First-principles data

orthorhombic CrB (010)/TaN (11-20) (P-62m) stack
functional: r²SCAN+rVV10
work function difference (CrB minus TaN): -0.92 eV

bcc Cr (100)/tetragonal V8N (100) stack
functional: r²SCAN+rVV10
remark: the work of separation and contact potential missed their lab checks
work function difference (Cr minus V8N): -0.78 eV